Calculated properties

optB88-vdW//rev-vdW-DF2 gives the reaction 5/16 Mo3Si(s) + SiHCl3(g) → 3/16 Mo5Si3(s) + 3/4 SiCl4(g) + 1/2 H2(g) (remark: not checked against measurements) an E_elec(products) − E_elec(reactants) of -0.14 eV, a reaction free energy at 200 °C with each gas at 1 bar of -0.21 eV, a reaction free energy at 300 °C with each gas at 1 bar of -0.22 eV and a reaction free energy at 400 °C with each gas at 1 bar of -0.23 eV.

r2SCAN+rVV10 predicts that the etch step (*N)3Si(NH2) + HF(g) + H2O(g) → (*N)3SiF + H2O(g) + NH3(g) (HF replacing NH2, with H2O as the proton's relay) on amorphous Si3N4 with 4.3 NH2 and 4.3 NH per nm² (at the Si that starts bonded to N at 1.72, N at 1.75, N at 1.77 and N at 1.77 Å, whose 1.72 Å bond breaks, 1.16 nm² cell) (remark: one patch of a glass that a learned potential made; one site of one small amorphous model; the saddle covers only a later part of the step; the surface is metastable, as it has a lower form) has a vibrational zero-point correction to ΔE‡ with respect to the pre-reaction adsorption complex of 0.03 eV and a ZPE correction to the transition-state energy relative to the separated reactants of 0.22 eV.

binary-encounter-Bethe (BEB) theory on Hartree-Fock orbitals with an ωB97M-V threshold gives gaseous Ru(Me-amd)2(CO) (name: carbonylbis(N,N'-dimethylacetamidinato)ruthenium) (remark: not checked against measurements; Hartree-Fock's electronic state may differ from DFT's) an electron-impact ionization rate constant (Maxwellian EEDF, Te = 2 eV) of 1.5e-15 m³/s, an electron-impact ionization rate constant (Maxwellian EEDF, Te = 3 eV) of 8.9e-15 m³/s, an electron-impact ionization rate constant (Maxwellian EEDF, Te = 5 eV) of 4.9e-14 m³/s and an electron-impact ionization rate constant (Maxwellian EEDF, Te = 10 eV) of 2.4e-13 m³/s.

DD-PBE0 gives O vacancy in amorphous In–Ga–Zn–O with a cation ratio In:Ga:Zn of 3:2:1 (174-atom supercell, sample 5, EF at the CBM, referenced to ½O2) (remark: a learned potential made the glass; not checked against measurements) a formation energy of the most stable site plus percolation barrier for migration, charge +2 of 4.26 eV.